monoclinic zirconia, interstitial Co (Coᵢ) diffusion, path: the lowest for long-range travel within one plane, charge +3 by hybrid DFT (HSE06) (remark: a change of spin could lower the barrier; a rival form or path lies close; not checked against measurements) -> migration volume ΔVm = ∂Em/∂P 14.9 Å3
zinc oxide, migration of the Be_Zn–V_Zn pair, path: the lowest for long-range travel, charge -2 by DFT (r2SCAN) (remark: a rival form or path lies close; not checked against measurements) -> migration volume ΔVm = ∂Em/∂P 7.5 Å3, biaxial strain sensitivity of the activation energy for migration, (001) plane, tension positive -97 meV/%, minimum strain derivative of the migration barrier over orientations, uniaxial stress along [100] (tensile strain positive) -41 meV/%, upper limit over orientations of the slope of hopping barrier versus tensile strain, uniaxial loading along [100] -18 meV/%
α-quartz GeO2 (space group P3121), Hf migration by the interstitial mechanism, path: the lowest for long-range travel along one line, charge +4 by DFT (r2SCAN) (remark: a rival form or path lies close; not checked against measurements) -> migration volume ΔVm = ∂Em/∂P 6.2 Å3, biaxial strain sensitivity of the activation energy for migration, (001) plane, tension positive -64 meV/%, minimum strain derivative of the migration barrier over orientations, uniaxial stress along [100] (tensile strain positive) -66 meV/%, upper limit over orientations of the slope of hopping barrier versus tensile strain, uniaxial loading along [100] 19 meV/%